First-principles data

Ti2BeAl2 (I4/mmm); r²SCAN (remark: the magnetic order is undecided); maximum local moment m_max: 0.37 μB; μ_0M_s: 0.17 T; magnitude of the spin polarisation P at the Fermi energy: 46 %; energy of the lowest non-ferromagnetic order relative to the ferromagnetic state: 3 meV per magnetic atom
UIr3B2 (P6/mmm); r²SCAN+rVV10 (remark: the magnetic order is undecided); maximum local moment m_max: 2.08 μB; μ_0M_s: 0.30 T; magnitude of the spin polarisation P at the Fermi energy: 46 %; energy of the lowest non-ferromagnetic order relative to the ferromagnetic state: 1 meV per magnetic atom